Computed values

Formula  Space group  Case  Method  Remark  Result
gas-phase reaction AlH3 → AlH2 + H  -  -  a collision-limit estimate on ωB97M-V//PBE0-D3(BJ)  not checked against measurements  log10 of an upper bound on the high-pressure rate constant in s⁻¹ (200 °C) -22.7; log10 of an upper bound on the high-pressure rate constant in s⁻¹ (300 °C) -15.8; log10 of an upper bound on the high-pressure rate constant in s⁻¹ (400 °C) -10.9
bare bixbyite In2O3(111)  -  reaction In* + 3 HCl(g) + pyridine(g) → In vacancy holding 3 H + InCl3(py)(g) (py = pyridine) at a top In atom (originally bonded to 5 O), 1.78 nm² cell  RPBE//r2SCAN+rVV10  not checked against measurements; the last uptake includes an O atom's return to its site  overall reaction energy per atom removed -2.51 eV
isolated neutral Mn–In atom pair  -  unrestricted formalism, lowest electronic state obtained  scalar-relativistic r2SCAN  -  expectation value of S² (2.2 Å apart) 7.02; expectation value of S² (2.4 Å apart) 6.71; expectation value of S² (2.6 Å apart) 6.82
4H-SiC  P63mc  V(Si) center, hexagonal Si site, spin moment 2 μB in charge state 0 and 3 μB in charge state -1, metastable in charge state 0  DD-r2SCAN  may be a broken-symmetry spin state  transition level above valence band (0/-1) 1.44 eV; transition level below conduction band (0/-1) 2.06 eV
Ge-I  -  H(i) center  DD-RSH-CAM  -  distance from the H atom to its nearest neighbour, Ge (charge +1) 1.65 Å; distance from the H atom to its nearest neighbour, Ge (charge -1) 1.70 Å
HfO2(001) (monoclinic, hydroxylated, 7.6 bridging OH/nm²)  -  gain peak (mostly the symmetric C-H stretch of CH3 bonded to Si) in the infrared difference spectrum (after less before, reacting groups only, field normal to the surface, 20 cm-1 line width) of the step O-H* + SiMe3(NMe2) → O-SiMe3* + HNMe2, in-plane cell area of 1.1 nm²  r2SCAN+rVV10  not checked against measurements; the product may have lower forms  infrared intensity gained (per cell, as that of one line of the same height) 1.2 km/mol
one F atom replacing one O atom in amorphous In-Ga-Zn oxide (In:Ga:Zn atomic ratio 1:2:1)  -  O position with first-shell Ga at 1.82, 1.85, 2.09 Å in the undefected host, EF at the CB minimum, (1/2)F2 and (1/2)O2 as energy references  HISS  a learned potential made the glass; not checked against measurements; one site in one model; the ion has left its site, so it's more like an interstitial near a neutral vacancy  formation energy (charge -1) -0.40 eV
H interstitial in 10:1:1 (In:Ga:Zn) amorphous In-Ga-Zn oxide  -  N = 177 atoms, sample 1, EF − E_CBM = 0, with respect to ½H2  hybrid DFT (HSE06)  a learned potential made the glass; not checked against measurements; includes a lasting rearrangement of the glass  formation energy at the most stable site (charge -1, as a hydroxyl beside two trapped electrons) 0.36 eV
α-Al2O3  R-3c  vacancy on O's site, charge +2  DFT (r2SCAN)  a lower structure may have been missed; this charge state may not be the stable one  distance from the vacant site to Al (the 4 nearest Al) 2.14 Å
CH3C(CH2)CH3 + O → CH3C(CH2)CH2 + OH reaction with all species adsorbed on Mo(111)  -  -  harmonic transition-state theory on RPBE//rev-vdW-DF2  -  log10 of the forward rate constant in s⁻¹ (200 °C, per site at unit coverages) 7.1; log10 of the forward rate constant in s⁻¹ (300 °C, per site at unit coverages) 8.1; log10 of the forward rate constant in s⁻¹ (400 °C, per site at unit coverages) 8.7; log10 of the backward rate constant in s⁻¹ (300 °C, per site at unit coverages) 7.6
a free-standing (110) film of 8 cation layers cut from monoclinic (P21/c) ZrO2  -  with 3 HF taken up on each face per 39 Å² cell  one-shot HSE06 on r2SCAN+rVV10 orbitals and geometries  not checked against measurements; sensitive to the arrangement of H; the k-mesh can miss a band edge  electron affinity (from the bulk band edge, mean of both faces) 3.43 eV
gaseous WCp  -  name: (cyclopentadienyl)tungsten  ωB97M-V//ωB97X-D3(BJ)  a ground state's spin is unsure; a structure keeps a stray imaginary mode; the ion may have a lower form  change in the cation's energy on relaxing from the neutral's geometry -0.05 eV
isolated neutral Mg–P atom pair  -  lowest state found, E(AB) − E(A) − E(B)  scalar-relativistic LDA  not checked against measurements  interaction energy (1.5 Å apart) 7.812 eV; interaction energy (1.6 Å apart) 4.812 eV; interaction energy (1.8 Å apart) 1.131 eV; interaction energy (2 Å apart) -0.517 eV; interaction energy (2.2 Å apart) -1.059 eV
wurtzite Al0.67Sc0.33N(0001) capacitor with short-circuited Cu(111) electrodes  -  8 cation planes thick, ordered alloy with zigzag chains of the rarer cation, fcc Cu strained to fit the film, abrupt single-domain model, at the interface that the polarization points toward  r2SCAN+rVV10  not checked against measurements  distance from the film's outermost cations to the electrode's first plane 2.44 Å; buckling of the electrode's first plane 0.46 Å; Bader charge of the nearer half of the electrode -4.27 e/nm²; mean Bader charge of the film's outermost N -2.22 e; greatest height of the film's N beyond its outermost cations -0.50 Å
single B atom inserted into amorphous MoN  -  in one cell, at the most stable site, with nearby atoms N 1.42, N 1.44, N 1.48, Mo 2.41, Mo 2.55, Mo 2.66 Å away, without zero-point energy  RPBE on rescaled r2SCAN geometries  not checked against measurements; a learned potential made the glass  solution energy at the most stable site (per atom, from α-rhombohedral B) -0.84 eV
gaseous IrCl2Br⁺  -  quartet, cation of: bromodichloroiridium  ωB97X-D3(BJ)  a ground state's spin is unsure  harmonic wavenumber (mode 1 of 6 in ascending order) 77 cm-1; harmonic wavenumber (mode 2 of 6 in ascending order) 99 cm-1; harmonic wavenumber (mode 3 of 6 in ascending order) 114 cm-1; harmonic wavenumber (mode 4 of 6 in ascending order) 336 cm-1; harmonic wavenumber (mode 5 of 6 in ascending order) 457 cm-1; harmonic wavenumber (mode 6 of 6 in ascending order) 476 cm-1
amorphous InGaZnO4 (cooled at 270 K/ps)  -  O atom (bonded to 1 In, 1 Ga and 2 Zn; 3.85 Å from the defect) at interstitial H (charge +1; as a hydroxyl; nearest metals Ga at 2.3 Å, Zn at 2.5 Å, Zn at 2.7 Å, In at 2.8 Å and In at 3.5 Å)  HSE06 on r2SCAN geometries  such values missed their lab check; a learned potential made the glass; includes a lasting rearrangement of the glass  quadrupole coupling C_Q of ¹⁷O -2.37 MHz
polar orthorhombic (Pca21) Hf0.5Zr0.5O2 with Ge on 6.25% of the cation sites and Ti on 6.25% of the cation sites  -  stress-free, one quasi-random Hf14Zr14Ge2Ti2O64 cell  DFT-PBEsol  not checked against measurements  computed band gap (counting any defect levels) 3.01 eV
removal of one hydrogen atom from an isolated GaH2(OH) molecule to leave GaH(OH)  -  -  ωB97M-V//ωB97X-D3(BJ)  not checked against measurements  bond dissociation energy at 0 K 3.33 eV
gas-phase ion-pair process e⁻ + Mo(CO)(NO) → Mo(CO)⁺ + NO⁻ + e⁻  -  -  ωB97M-V//ωB97X-D3(BJ)  not checked against measurements; unsure, as CCSD(T) disagrees; a ground state's spin is unsure  thermochemical threshold energy at 0 K 8.58 eV
Mg in place of Zr at the 180° domain wall on (010) in polar orthorhombic (Pca21) ZrO2  -  with the tetragonal pattern reversed and the polar layers in register, which is locally Pbca, charge -2, defect at (0, 0, 0) of the non-polar parent's cell, one defect per 54 Å² of wall  r2SCAN+rVV10  not checked against measurements; uncorrected for its images' field, which can attract the wall  binding energy to the wall (positive if they attract) 0.039 eV; size of its energy difference between the two domains 0.001 eV
Si-rich a-SiN:H with 13 at.% H (Si52N56H16 model)  -  reaction Si-H + HF → Si-F + H2 of one molecule with one Si-H bond, one site selected for low TS energy, d(Si–H) = 1.47 Å, attacked Si with 1 H and 3 N neighbors, leaving H with 1 Si  PBE0-D3(BJ) on r2SCAN+rVV10 geometries  not checked against measurements; the glass is a bond-switching model  energy of the molecule beside the bond before it reacts (relative to the free gas and the empty glass) 0.96 eV
isolated neutral Fe–Tl atom pair  -  lowest state found, E(AB) − E(A) − E(B)  scalar-relativistic PBE0  not checked against measurements; lacks spin-orbit coupling, which matters here  interaction energy (1 Å apart) 182.1 eV; interaction energy (1.1 Å apart) 118.4 eV; interaction energy (1.2 Å apart) 78.43 eV; interaction energy (1.3 Å apart) 52.47 eV; interaction energy (1.4 Å apart) 34.74 eV; interaction energy (1.5 Å apart) 22.70 eV
clean W(110) surface  -  reaction Si(nPr)(OMe)3 → Si(nPr)(OMe)2* + OMe* (Si(nPr)(OMe)3 = trimethoxy(propyl)silane), lateral cell area 1.13 nm², under 10 Pa of gas  transition-state theory on r2SCAN+rVV10  this method missed its lab check on sticking probabilities; the adsorbed molecule has a nearly broken bond  Arrhenius activation energy of the reaction from the adsorbed state (250 °C) 0.13 eV; log10 of the prefactor of the reaction from the adsorbed state in s⁻¹ (250 °C) 13.6; log10 of the rate constant of the reaction from the adsorbed state in s⁻¹ (250 °C) 12.3
Al(CH3CH(CH2)CH3)2F/γ-TiAl(110) (Al-terminated)  -  -  detailed balance with unit sticking on optB88-vdW//rev-vdW-DF2  the same calculation in rev-vdW-DF2 missed its lab check on binding energies  log10 of the desorption rate constant in s⁻¹ (200 °C) 0.7; log10 of the desorption rate constant in s⁻¹ (300 °C) 3.8; log10 of the desorption rate constant in s⁻¹ (400 °C) 6.0
surface reaction MoOCl4_ad → MoOCl3_ad + Cl_ad on Si-terminated MoSi2(112) (tetragonal phase) in the presence of 12.1 coadsorbed O per nm²  -  in-plane cell area 1.24 nm²  rev-vdW-DF2  this method missed its lab check on clean surfaces' barriers; the layer has a lower arrangement that the search missed; the surface itself rearranges; may include a further rebuilding of the surface; it binds differently on the clean surface; the top lies below the separated reactants or products  energy of the transition state less that on the clean surface, both relative to the gas 1.10 eV
single Ag atom on a pristine graphene monolayer without a substrate  -  -  HSE06+rVV10 on r2SCAN+rVV10 geometries  the same calculation in r2SCAN+rVV10 missed its lab check  binding energy (at its deepest site, against the free atom, positive if bound) 0.18 eV; energy relative to the free atom (at the transition state for passing through) 11.89 eV
Ni(CO)(PF3) + CO dissociation channel of the isolated Ni(CO)2(PF3) molecule  -  -  PBE0-D3(BJ)//ωB97X-D3(BJ)  not checked against measurements  bond dissociation energy at 0 K 1.61 eV
HCp adsorbed on the copper (111) surface  -  -  detailed balance with unit sticking on r2SCAN+rVV10//rev-vdW-DF2  the same calculation in rev-vdW-DF2 missed its lab check on binding energies  log10 of the desorption rate constant in s⁻¹ (200 °C) 6.8; log10 of the desorption rate constant in s⁻¹ (300 °C) 8.4; log10 of the desorption rate constant in s⁻¹ (400 °C) 9.6
interstitial O atom beneath the Nb(110) surface  -  1.6 O atoms/nm², lowest-energy site 2.15–4.3 Å below the surface  RPBE on rescaled rev-vdW-DF2 geometries  the same calculation in rev-vdW-DF2 missed its lab check on pure metals  absorption energy (O taken from gaseous H2O minus H2, negative if exothermic) -1.06 eV; energy relative to O on the surface 1.08 eV
amorphous indium gallium zinc oxide with an atomic ratio of In:Ga:Zn = 5:1:6  -  Zn atom (bonded to 4 O at 1.91 to 2.10 Å) (the higher in coupling of 2 such), melt-quench model no. 3, without defects  HSE06 on r2SCAN geometries  such values missed their lab check; a learned potential made the glass  quadrupole coupling C_Q of ⁶⁷Zn 26.2 MHz
dissociation step PF(a) → F(a) + P(a) on Ni2Si(100) (δ phase, Ni termination, b < a < c)  -  -  harmonic transition-state theory on RPBE//rev-vdW-DF2  the surface itself rearranges  log10 of the backward rate constant in s⁻¹ (300 °C, per site at unit coverages) 0.3